First-principles data

When cubic YSn3 ((001)-oriented single crystal, current in the (001) plane at 90° to [100], completely diffuse boundary scattering at the surfaces) is calculated with r2SCAN + a Boltzmann size-effect model (remark: not checked against measurements; its bulk resistivity comes from a calculation that missed its lab check; the phonons aren't converged), the electrical resistivity at T = 295 K for a square cross-section interconnect line with 5 nm width is 47.7 micro-ohm cm, the electrical resistivity at T = 295 K for a square cross-section interconnect line with 10 nm width is 37.4 micro-ohm cm and the electrical resistivity at T = 295 K for a square cross-section interconnect line with 20 nm width is 32.5 micro-ohm cm.